Calculated properties

* uncovered (0001) face of cobalt, band of the symmetric Co-Cl stretch of Cl bonded to three Co (mixed with the motion of the slab's own bonds; one mode per cell) at the reacting site after the step HfCl4 → HfCl3* + Cl*, 0.8 nm² cell: rev-vdW-DF2 (remark: such values missed their lab check in r2SCAN+rVV10; the product may have lower forms) harmonic frequency ω 300 cm-1
* the reaction IrCp(CO)* → Ir(Cp)* + CO* on Ir(100): optB88-vdW//rev-vdW-DF2 (remark: the same calculation in rev-vdW-DF2 missed its lab check; an adsorbate's ring lies on the surface, and has nearly left its metal; an earlier saddle may be higher) E$_{a}$ from the adsorbed reactant 0.42 eV
* interstitial hydrogen in amorphous indium gallium oxide (In:Ga = 1:2), 180-atom sample no. 4: r2SCAN + transition-state theory (remark: a learned potential made the glass; not checked against measurements) proton-to-deuteron diffusion coefficient ratio at 100 °C 2.3
* beta-Si$_{3}$N$_{4}$, Mg$_{\mathrm{Si}}$–Ti$_{\mathrm{Si}}$, charge -2, atom: N with 1 Si at 1.66 Å, 1 Ti at 1.77 Å and 1 Mg at 1.95 Å, 1.8 Å from the defect: r2SCAN ΔSCF (remark: such values missed their lab check) N 1s XPS chemical shift vs. the equivalent site in the defect-free crystal -2.69 eV, N 1s core-level binding energy shift relative to the average over N sites in the perfect crystal -2.59 eV, initial-state term of ΔE$_{B}$(N 1s) (defective minus perfect crystal, same site) -2.19 eV, screening contribution to the N 1s binding-energy shift with respect to the corresponding site in the pristine crystal -0.50 eV
* polar Pca2₁ HfO$_{2}$ with cation-site fractions of 6.25% Al and 3.12% W, stress-free, one quasi-random Hf29Al2WO64 cell: r2SCAN+rVV10 mean static relative permittivity at constant strain 22.3, static dielectric constant for E ∥ a (long axis), clamped cell 18.6, ε$_{22}$^S (static) 24.4, polar-axis (c) static dielectric constant, strain-clamped 24.0
* the gas-phase silylation Ta(CH3O)5 + Si2H6 → Ta(CH3O)4(SiH3) + SiH3OCH3: transition-state theory with Eckart tunneling on PW6B95-D3(BJ)//ωB97X-D3(BJ) (remark: not checked against measurements) log10 rate constant (cm3 molecule-1 s-1, 100 °C, high-P limit) -25.7, log10 rate constant (cm3 molecule-1 s-1, 200 °C, high-P limit) -23.6, log10 rate constant (cm3 molecule-1 s-1, 300 °C, high-P limit) -22.2, log10 rate constant (cm3 molecule-1 s-1, 400 °C, high-P limit) -21.2
* HfO2 (Pca21), C on O's site next to Y on Hf's site, charge 0, spin 1/2, on the O site with 4 Hf at a mean 2.18 Å, about C1 symmetry, nucleus: O with 2 Hf at 1.99 to 2.11 Å and 1 Y at 2.26 Å, 2.62 Å from the atom with the most spin: DD-PBE0 on HSE06 geometries (remark: the electron may be partly the host's own) ¹⁷O Fermi contact term -18.2 MHz, ¹⁷O dipolar hyperfine coupling T (A∥ = a$_{iso}$ + 2T) -5.57 MHz, ¹⁷O nuclear quadrupole coupling e²Qq/h 1.20 MHz, N↑ − N↓ in the atom's Voronoi cell 0.038 electrons
* bare Ta(110), ordered monolayer of the alcohol C18H38O (R-OH → RO* + ½ H2, R = octadecyl), 4.35 molecules per nm², 1 per cell: rev-vdW-DF2 (remark: this kind of calculation missed its lab check; such tilts were far too large) tail tilt angle θ from the surface normal 37 °
* bare Pt(111), N atom (in C6H18N3Si; bonded to 2 C and Si, and to Pt of the surface; one of 2 alike) of reacted SiH(NMe2)3 (split into C6H18N3Si (on Pt) and H (on Pt)), coverage 0.94 per nm²: PBEsol ΔSCF on r2SCAN+rVV10 geometries (remark: its lab check passed, but had no case like this; other products may be lower) N 1s binding energy (referenced to the Fermi level, calibrated to one measured line) 399.12 eV
* decomposition of Al(CH3)2(Cp)* into Al(CH$_{3}$)$_{2}$* and (Cp)* on Al/Rh-terminated RhAl(110): harmonic transition-state theory on rev-vdW-DF2 (remark: this method missed its lab check on barriers; an adsorbate's ring lies on the surface, and has nearly left its metal; only an estimate, as no saddle converged) log₁₀ of the forward rate constant k$_{f}$ (s⁻¹) at 200 °C 10.6, log₁₀ of the forward rate constant k$_{f}$ (s⁻¹) at 300 °C 11.2, log₁₀ of the forward rate constant k$_{f}$ (s⁻¹) at 400 °C 11.6
* a single Na adatom on Rh(100): r2SCAN+rVV10 (remark: this method missed its lab check on barriers; the program warned about an electronic state) activation energy for adatom hopping along the easiest direction 0.113 eV
* F occupying the oxygen site in a-InGaZnO$_{4}$, at an O site originally bonded to Ga at 1.84 Å, Zn at 1.96 Å, In at 2.19 Å: HISS (remark: a learned potential made the glass; not checked against measurements; one site in one model) Fermi level, counted upwards from the conduction band minimum, at which the ion takes two electrons and parts into a neutral O vacancy and a distant ion (charge +1) 0.54 eV
* beta-Ga$_{2}$O$_{3}$ (C2/m), Be$_{\mathrm{Ga}}$–S$_{\mathrm{O}}$, charge -1, on the Ga site with 4 O at 1.84 to 1.87 Å and the O site with 3 Ga at 1.84 to 1.94 Å, atom: Ga with 5 O at 1.94 to 2.11 Å and 1 S at 2.26 Å, 2.3 Å from the defect: r²SCAN net Bader charge on Ga in the ground state 1.87 e, defect-induced change in the Bader charge on gallium -0.13 e
* amorphous In-Zn-O with In:Zn = 1:2, O atom (neighbours Zn at 1.99 Å (which has 4 O), In at 2.09 Å (6 O), In at 2.11 Å (5 O), In at 2.43 Å (6 O)), defect-free, quenched sample 7: r2SCAN ΔSCF (remark: not checked against measurements; a learned potential made the glass) O 1s XPS binding energy shift vs. the mean over O atoms in the defect-free film -0.18 eV
* c-BN, C$_{\mathrm{B}}$–V$_{\mathrm{B}}$, charge 0, spin 1, about Cs symmetry, nucleus: B with 4 N at 1.52 to 1.59 Å, 3.05 Å from the atom with the most spin, mean of 2 alike: HSE06 (remark: in a test radical the isotropic part was over 25% off the all-electron value) smallest-magnitude principal value of the ¹¹B hyperfine tensor -4.46 MHz, intermediate-magnitude principal value of the ¹¹B hyperfine tensor -8.27 MHz, largest-magnitude principal value of the ¹¹B hyperfine tensor -9.04 MHz, core contribution to A$_{iso}$(¹¹B) 0.67 MHz
* tetragonal GeO$_{2}$, Sb$_{\mathrm{Ge}}$–V$_{\mathrm{Ge}}$, in its lowest form at each charge: DD-r2SCAN (remark: not checked against measurements) lowest diagonal component of the elastic dipole tensor in its principal axes, for charge state -3 and a Fermi level at the valence band edge (positive if it swells the crystal) 14.3 eV, middle eigenvalue of the elastic dipole tensor, charge state -3, E$_{F}$ at the valence band maximum (positive for lattice expansion) 21.4 eV, largest elastic dipole eigenvalue at charge -3, Fermi energy at the valence-band maximum (positive if the lattice expands) 26.4 eV
* wurtzite ZnS, stress-free, lowest unconstrained path found for polarization reversal in 48 formula units: r²SCAN (remark: not checked against measurements) polarization switching barrier 80.9 meV per formula unit
* gaseous SiF3(OtBu), name: (tert-butoxy)trifluorosilane: binary-encounter-Bethe (BEB) theory on Hartree-Fock orbitals with an ωB97M-V threshold (remark: this method missed its lab check) peak electron-impact total ionization cross section (TICS) 15.5 Å²
* reaction Ti(CH3)Cl3* → Ti(CH3)Cl2* + Cl* on Al-terminated γ-TiAl(110) precovered with 8.8 H per nm², 1.37 nm² cell: rev-vdW-DF2 (remark: this method missed its lab check on clean surfaces' barriers) E$_{a}$ from the adsorbed reactant 0.56 eV, apparent activation barrier, referenced to the gas-phase reactant -1.86 eV, E$_{TS}$(covered) − E$_{TS}$(clean), both relative to the gas phase -0.05 eV
* vacancy-compensated Sr-doped Hf$_{0.5}$Zr$_{0.5}$O$_{2}$ in the antipolar Pbca structure, 3.12% Sr on cation sites, 1.56% V_O on O sites, clamped to the polar phase's (001) plane at +1% biaxial strain, in its own lowest orientation, one quasi-random Zr16Hf15SrO63 cell: LDA (remark: not checked against measurements) energy referenced to the polar Pca21 film -19.8 meV per formula unit
* alpha-quartz SiO$_{2}$ (P3$_{2}$21), C$_{\mathrm{Si}}$–K$_{\mathrm{i}}$, charge 0, spin 1/2, about C1 symmetry, nucleus: O with 1 C at 1.37 Å, 1 Si at 1.64 Å and 1 K at 2.48 Å, 1.37 Å from the atom with the most spin: HSE06 principal component of A(¹⁷O) with the smallest absolute value 3.49 MHz, intermediate-magnitude principal value of the ¹⁷O hyperfine tensor 4.01 MHz, largest-magnitude principal value of the ¹⁷O hyperfine tensor -45.1 MHz, core-polarization contribution to the ¹⁷O isotropic hyperfine coupling constant 11.8 MHz
* In-Ga-Zn oxide (amorphous, 5:1:3 metal atomic ratio), O atom (neighbours Zn at 1.98 Å (which has 4 O), In at 2.19 Å (5 O), In at 2.30 Å (4 O), In at 2.34 Å (6 O); 3.65 Å from the defect) at an O vacancy (charge 0; the missing O was bonded to 2 In and 2 Zn; nearest metals Zn at 1.5 Å, In at 1.9 Å, In at 2.0 Å, Zn at 2.9 Å and Zn at 3.5 Å): LAK on r2SCAN geometries (remark: such values missed their lab check; a learned potential made the glass; the structure isn't a minimum in HSE06; the sign means little, as η is near 1) C_Q(¹⁷O) 2.80 MHz, quadrupolar asymmetry parameter η$_{Q}$ 0.90
* 4H-SiC (P63mc), As on Si's site next to Mg on Si's site, 4H polytype, charge 0, spin 1/2, on the quasi-cubic site of Si and the quasi-cubic site of Si, about C1 symmetry, nucleus: As with 4 C at 1.86 to 1.93 Å, part of the defect, 5.01 Å from the atom with the most spin: PBEsol on HSE06 geometries (remark: the isotropic part lacks core polarization; in a test radical the isotropic part was over 25% off the all-electron value) ⁷⁵As isotropic hfcc 1.24 MHz, axial component T of the As-75 hyperfine tensor (A∥ = a$_{iso}$ + 2T) 1.31 MHz
* gas-phase protolysis Cu(dmap)2 + H2O2 → Cu(dmap)(OOH) + Hdmap, Hdmap: 1-dimethylamino-2-propanol, dmap: 1-dimethylamino-2-propoxide: PBE0-D3(BJ)//ωB97X-D3(BJ) (remark: the same calculation in ωB97M-V missed its lab check on transition metals' reaction enthalpies) enthalpy of reaction at 298 K 62.6 kJ/mol
* (111) facet of In$_{2}$O$_{3}$ in the bixbyite structure, hydroxylated to 3.4 bridging OH per nm², surface O atom (bonded to 3 In, and to In of the adsorbate; 0.4 Å below the adsorbate-free surface's top heavy atom) beside the adsorbed product of the step O-InMe2* + O3 → O-InMe(CH2-OOOH)* (earlier: InMe3 binds at O-H and loses Me as CH4), coverage 0.56 per nm²: HSE06 ΔSCF on r2SCAN+rVV10 geometries (remark: its lab check passed, but had no case like this; the product may have lower forms) E$_{B}$(O 1s) (adsorbate-free surface E$_{vac}$ = 0, calibrated to one experimental line) 534.22 eV, oxygen 1s core-electron binding energy shift (ΔCEBE) from the same level in the substrate 0.39 eV
* In-Ga-Zn oxide (amorphous, 2:1:1 metal atomic ratio), O atom (bonded to 2 In, 1 Ga and 1 Zn at 1.91 to 2.41 Å), defect-free, quenched sample 8: r2SCAN with semicore states (remark: such values missed their lab check; a learned potential made the glass) C_Q(¹⁷O) -1.92 MHz
* bare Mo(110), band of the symmetric Mo-O stretch of O bonded to three Mo (one mode per cell) at the reacting site after the step OH* → O* + H* (earlier: OH is adsorbed alone), 1.1 nm² cell: rev-vdW-DF2 (remark: not checked against measurements; the product may have lower forms) IR intensity per cell from the dynamic dipole normal to the surface 4.0 km/mol
* crystalline Si$_{3}$Ge (P-4m2) with 1.9×10²⁰ cm⁻³ of In impurities at 0.521% Si-site occupancy, ordered alloy, periodic array of neutral dopants, site beside 2 Si and 2 Ge, at the undoped r2SCAN lattice, site symmetry mm2, no spin-orbit coupling: LAK on r2SCAN geometries (remark: the same calculation in HSE06 missed its lab check; another form is close in energy, and other methods may prefer it) optical (conductivity) effective mass of holes in the c direction (undoped host, RBA, same carrier density) 0.326 m0, hole optical effective mass perpendicular to c from the rigid bands of the pristine host at equal carrier density 0.330 m0
* rupture of the silicon-silicon bond of SiH$_{2}$-SiH$_{2}$ by the aqueous OH⁻ anion in the SiH$_{2}$(SiH$_{2}$)$_{4}$ ring used to model amorphous silicon, 3 further explicit waters, etchant at 1 mol/L, associative path: LC-ωPBE-D3(BJ)/SMD//B3LYP-D4 (remark: this method missed its lab check) ΔG of the product complex vs. separated reactants (25 °C) -71.5 kJ/mol
* a-TiO$_{2}$, one N2 molecule, at one cell's bottleneck, in a ring of 7 Ti and 7 O atoms, centred 0.75 Å from the nearest atom of the undisturbed glass, closest contact N to O 2.07 Å: r2SCAN+rVV10 (remark: not checked against measurements; a learned potential made the glass; bonds of the glass change; a lower path may be missing) activation energy for permeation, from the gas phase to the top of the easiest path through the glass 4.01 eV, activation energy for diffusion, from the most stable site to the top of the easiest path through the glass 2.84 eV, zero-point energy correction to the permeation barrier 0.07 eV
* Si on Hf's site near the interface of Hf0.5Zr0.5O2/SiO2 on Si(001), 0.9 Å into the amorphous Hf0.5Zr0.5O2 from interface 2, the first interface of SiO2 with Hf0.5Zr0.5O2, at a site bonded to 6 O: HSE06 (remark: one site in one model; one charge is only metastable; the glass itself may hold the carrier; not converged with the cell's size; this method missed its lab check; includes rebonding) defect level for the vertical transition from charge -1 to 0, measured from the silicon valence band edge 0.11 eV, lattice relaxation energy following the vertical -1 → 0 transition 1.99 eV, ΔQ = (Σ m$_{i}$ ΔR_i²)^½ between charge states 0 and -1 17.6 amu^½ Å
* single Nb adatom at a step running parallel to the close-packed rows of Nb(110): transition-state theory on r2SCAN+rVV10 with PBEsol's prefactor (remark: this method missed its lab check on barriers; the slab's magnetism may be an artefact) per-path rate constant for hopping along the foot of the step at 25 °C 2.3e+06 s⁻¹, per-path rate constant for hopping along the foot of the step at 100 °C 3.7e+07 s⁻¹, per-path rate constant for hopping along the foot of the step at 250 °C 8.5e+08 s⁻¹, per-path rate constant for hopping along the foot of the step at 400 °C 4.9e+09 s⁻¹